DFT results

An O atom (in C9H24N3O3Zr; bonded to 2 O) of the adsorbed product of the step O-Zr(NEtMe)3* + O3 → O-Zr(NEtMe)2(NMeCHMe-OOOH)* (earlier: Zr(NEtMe)4 binds at O-H and loses NEtMe as HNEtMe) on OH-terminated α-cristobalite SiO₂(101) bearing 4.9 single Si–OH groups per square nanometer (coverage 0.61 per nm²) was studied in r2SCAN ΔSCF on r2SCAN+rVV10 geometries (remark: its lab check passed, but had no case like this; the product may have lower forms; less sure, as electrons probably drifted into a level that the hole pulls down), where its EB(O 1s) (adsorbate-free surface E_vac = 0, calibrated to one experimental line) equals 540.23 eV, its O 1s CLS relative to the substrate component equals 2.26 eV and its final-state term of ΔEB(O 1s) relative to the substrate peak equals -0.93 eV.
A surface O atom (bonded to 3 Hf; 3.9 Å below the adsorbate-free surface's top heavy atom) beside intact adsorbed NbCl5 on amorphous HfO₂ surface at a coverage of 6.7 OH per nm² (coverage 0.84 per nm²) was studied in r2SCAN ΔSCF on r2SCAN+rVV10 geometries (remark: its lab check passed, but had no case like this; one small patch, and a learned potential made the glass; a bond of the surface opens), where its EB(O 1s) (adsorbate-free surface E_vac = 0, calibrated to one experimental line) equals 534.18 eV, its O 1s CLS relative to the substrate component equals -0.16 eV, its initial-state term of ΔEB(O 1s) relative to the substrate line equals -0.22 eV and its final-state term of ΔEB(O 1s) relative to the substrate peak equals 0.06 eV.